DFT results

When substitutional Nb on the Si site at the Si-core 30° Shockley partial in the basal plane of hexagonal SiC (P6_3mc, #186) (4H polytype, Burgers vector 1/3⟨1-100⟩, line along ⟨11-20⟩, glide plane (0001), core structure: glide set, with its core atoms paired along the line, one defect per 12.3 Å of line) is calculated with HSE06 on r²SCAN geometries (remark: the same calculation in r2SCAN missed its lab check in Si), the defect–dislocation binding energy for q = +1, positive for attraction is 0.75 eV, the defect–dislocation binding energy for q = 0, positive for attraction is 1.12 eV and the defect–dislocation binding energy for q = -1, positive for attraction is 1.11 eV.

When Cd on Ga's site at the Sb core of the 90° Shockley partial in GaSb (F-43m) (Burgers vector 1/6⟨112⟩, line along ⟨110⟩, glide plane (111), core structure: glide set, with the double-period reconstruction, one defect per 17.3 Å of line) is calculated with HSE06 on r²SCAN geometries (remark: the same calculation in r2SCAN missed its lab check in Si; includes the potential of a charged line, which depends on the cell; an electronic state is unsure), the defect–dislocation binding energy for q = -1, positive for attraction is 0.62 eV.

When Ni interstitial at the Ga-core Lomer dislocation in cubic GaP (F-43m, #216) (Burgers vector 1/2⟨110⟩, line along ⟨110⟩, glide plane (001), core structure: 5/7 ring, one defect per 15.4 Å of line) is calculated with r2SCAN (remark: this method missed its lab check in Si; the crystal between the cell's cores is strongly sheared), the defect–dislocation binding energy for q = 0, positive for attraction is 0.70 eV.

We ran HSE06 on r²SCAN geometries on O interstitial at the As-core 90° Shockley partial dislocation in cubic BAs (F-43m, #216) (Burgers vector 1/6⟨112⟩, line along ⟨110⟩, glide plane (111), core structure: glide set, with the double-period reconstruction, one defect per 13.5 Å of line) (remark: the same calculation in r2SCAN missed its lab check in Si; the clean core has a lower form, which was corrected for; the core shifts or is rebuilt, so it depends on the defects' spacing; includes the potential of a charged line, which depends on the cell) and found that its binding energy of the defect to the dislocation, positive for attraction, Fermi level 46% of the way from VBM to CBM, charge state -2 at the core vs 0 in the bulk is 2.21 eV.

When manganese on the aluminum sublattice at the Al core of an undissociated 60° perfect dislocation in cubic AlAs (F-43m, #216) (Burgers vector 1/2⟨110⟩, line along ⟨110⟩, glide plane (111), core structure: glide set, with a 5/7 ring and a single period, one defect per 16.1 Å of line) is calculated with HSE06 on r²SCAN geometries (remark: the same calculation in r2SCAN missed its lab check in Si; includes the potential of a charged line, which depends on the cell), the segregation energy to the dislocation with E_F at VBM + 0.43 eV, sign chosen so that positive means attraction is 1.25 eV and the segregation energy to the dislocation with E_F at VBM + 1.48 eV, sign chosen so that positive means attraction is 0.66 eV.

We ran HSE06 on r²SCAN geometries on Au on Ga's site at the As core of the 30° Shockley partial in GaAs (F-43m) (Burgers vector 1/6⟨112⟩, line along ⟨110⟩, glide plane (111), core structure: glide set, with its core atoms paired along the line, one defect per 16.0 Å of line) (remark: the same calculation in r2SCAN missed its lab check in Si; includes the potential of a charged line, which depends on the cell) and found that its defect–dislocation binding energy for q = -1, positive for attraction is 1.12 eV.

When germanium on the indium site at the undissociated screw dislocation in cubic InP (F-43m, #216) (Burgers vector 1/2⟨110⟩, line along ⟨110⟩, core structure: glide set, reconstructed with a double period, one defect per 16.7 Å of line) is calculated with r2SCAN (remark: this method missed its lab check in Si), the defect–dislocation binding energy for q = +1, positive for attraction is 0.31 eV.

We ran PBEsol on Zr-site Mg at an ⟨a⟩ edge dislocation of the prismatic slip system in hexagonal Zr (P6_3/mmc, #194) (b = 1/3⟨11-20⟩, line direction [0001], slip plane (1-100), one defect per 10.2 Å of dislocation line) (remark: the same calculation in r2SCAN missed its lab check in other metals) and found that its segregation energy to the dislocation, sign chosen so that positive means attraction is 0.04 eV.

When cadmium on the silicon site at the undissociated screw dislocation in cubic Si (Fd-3m, #227) (Burgers vector 1/2⟨110⟩, line along ⟨110⟩, core structure: glide set, reconstructed with a double period, one defect per 15.4 Å of line) is calculated with HSE06 on r²SCAN geometries (remark: the same calculation in r2SCAN missed its lab check), the binding energy to the dislocation (positive = attractive) for a mid-gap Fermi level, charge state 0 at the core and -1 in the bulk is 1.32 eV, the defect–dislocation binding energy for q = 0, positive for attraction is 1.43 eV and the defect–dislocation binding energy for q = -1, positive for attraction is 1.11 eV.

When Cu_Al at the Sb core of the 30° Shockley partial dislocation in cubic AlSb (F-43m, #216) (Burgers vector 1/6⟨112⟩, line along ⟨110⟩, glide plane (111), core structure: glide set, with its core atoms paired along the line, one defect per 17.5 Å of line) is calculated with dielectric-dependent r²SCAN hybrid on r²SCAN geometries (remark: the same calculation in r2SCAN missed its lab check in Si; includes the potential of a charged line, which depends on the cell), the defect–dislocation binding energy for q = -2, positive for attraction is 0.62 eV.

When Co substituting for Ga at a mixed (a+c) threading dislocation in hexagonal GaN (P6_3mc, #186) (b = 1/3⟨11-23⟩, line direction [0001], slip plane (1-100), lowest-energy core found, one defect every 10.4 Å along the line) is calculated with dielectric-dependent r²SCAN hybrid on r²SCAN geometries (remark: the same calculation in r2SCAN missed its lab check in Si; may not be converged with the cell's size), the binding energy to the dislocation (positive = attractive) for a mid-gap Fermi level, charge state 0 at the core and -1 in the bulk is 0.99 eV.

When Hf on Ge's site at the Lomer edge dislocation in Ge (Fd-3m) (Burgers vector 1/2⟨110⟩, line along ⟨110⟩, glide plane (001), core structure: 5/7 ring, one defect per 16.1 Å of line) is calculated with HSE06 on r²SCAN geometries (remark: the same calculation in r2SCAN missed its lab check in Si; may be much too strong, as the cell's other dislocations add to the shear; an electronic state is unsure; the crystal between the cell's cores is strongly sheared), the segregation energy to the dislocation with E_F at VBM + 0.05 eV, sign chosen so that positive means attraction is 1.36 eV and the segregation energy to the dislocation with E_F at VBM + 0.14 eV, sign chosen so that positive means attraction is 1.36 eV.

When substitutional W on the C site at the 90° Shockley partial dislocation in cubic C (Fd-3m, #227) (Burgers vector 1/6⟨112⟩, line along ⟨110⟩, glide plane (111), core structure: glide set, with the double-period reconstruction, one defect per 10.1 Å of line) is calculated with dielectric-dependent r²SCAN hybrid on r²SCAN geometries (remark: the same calculation in r2SCAN missed its lab check in Si), the defect–dislocation binding energy for q = 0, positive for attraction is 5.69 eV.

We ran HSE06 on r²SCAN geometries on Mn_B at the P core of the 30° Shockley partial dislocation in cubic BP (F-43m, #216) (Burgers vector 1/6⟨112⟩, line along ⟨110⟩, glide plane (111), core structure: glide set, with its core atoms paired along the line, one defect per 12.8 Å of line) (remark: the same calculation in r2SCAN missed its lab check in Si) and found that its binding energy to the dislocation (positive = attractive) for a mid-gap Fermi level, charge state 0 at the core and -1 in the bulk is 1.80 eV and its defect–dislocation binding energy for q = 0, positive for attraction is 1.86 eV.

We ran dielectric-dependent r²SCAN hybrid on r²SCAN geometries on O interstitial at the perfect 1/3⟨11-20⟩(0001) screw dislocation in hexagonal AlN (P6_3mc, #186) (Burgers vector 1/3⟨11-20⟩, line along ⟨11-20⟩, core structure: shuffle set, in the middle of a six-membered ring, one defect per 12.4 Å of line) (remark: the same calculation in r2SCAN missed its lab check in Si; the core shifts or is rebuilt, so it depends on the defects' spacing) and found that its defect–dislocation binding energy for q = 0, positive for attraction is 4.13 eV.

We ran HSE06 on r²SCAN geometries on sodium on the zinc site at the undissociated screw dislocation in cubic ZnSe (F-43m, #216) (b = 1/2⟨110⟩, u = ⟨110⟩, minimum-energy core found, linear defect density of one per 16.0 Å) (remark: the same calculation in r2SCAN missed its lab check in Si; the core shifts or is rebuilt, so it depends on the defects' spacing) and found that its defect–dislocation binding energy for q = -1, positive for attraction is 0.97 eV.

We ran PBEsol on In solute substituting for Ta at the edge dislocation with Burgers vector 1/2⟨111⟩ in cubic Ta (Im-3m, #229) (b = 1/2⟨111⟩, line direction ⟨112⟩, slip plane (110), defect spacing of 8.0 Å along the line) (remark: the same calculation in r2SCAN missed its lab check) and found that its segregation energy to the dislocation, sign chosen so that positive means attraction is 0.20 eV.

When Al substituting for Zn at a c-type threading screw dislocation (TSD) in hexagonal ZnO (P6_3mc, #186) (Burgers vector b = [0001], ξ ∥ [0001], most stable core structure found, defect spacing of 10.4 Å along the dislocation line) is calculated with HSE06 on r²SCAN geometries (remark: the same calculation in r2SCAN missed its lab check in Si), the defect–dislocation binding energy for q = +1, positive for attraction is 0.30 eV.

When Ir substituting for W at a ⟨100⟩ edge dislocation in cubic W (Im-3m, #229) (Burgers vector b = ⟨100⟩, ξ = ⟨011⟩, glide on (011), linear defect density of 1 per 8.9 Å) is calculated with r²SCAN on PBEsol geometries (remark: this method missed its lab check), the segregation energy to the dislocation, sign chosen so that positive means attraction is 2.06 eV.